Computed values

Zn$_{4}$CaGe$_{3}$ in P4/mmm, neutral Ge-site vacancy (VGe) (8-fold site), 32-atom simulation cell by PBEsol (remark: doubtful) -> average DOS within approximately ±0.4 eV of the Fermi level 0.260 states/eV per atom